Computed values

BrFeO3Sr2 (P4/nmm, no. 129), two-dimensional crystal, 1 ML by r2SCAN+D3(BJ) → net magnetic moment μ 0.70 μB per atom